SiGe [Iba2], As substituting for Si, 25% As | RPBE | electronic DOS in a window of about ±0.4 eV centered on the Fermi energy 0.289 states/eV per atom
orthorhombic TiNbO₄ [Cmmm, no. 65] | optB86b-vdW+U | electronic DOS in a window of about ±0.2 eV centered on the Fermi energy 0.524 states/eV per atom